Formula	Space group	Theory	Onset of direct absorption at 1 per μm [eV]	Calculated onset above band gap [eV]	Onset of direct absorption at 10 per μm [eV]	Direct absorption at 589 nm [per μm]	Efficiency of an ideal solar cell 0.5 μm thick by direct absorption [%]
C<sub>15</sub>H<sub>6</sub>F<sub>4</sub>INO	P2<sub>1</sub>	r²SCAN+rVV10 shifted to the HSE06 gap	3.72	0.01	3.76	0.00	0.5
C<sub>6</sub>H<sub>16</sub>Br<sub>2</sub>GeP<sub>2</sub>	C2/c	r²SCAN+rVV10 shifted to the HSE06 gap	4.33	0.02	4.43	0.00	0.0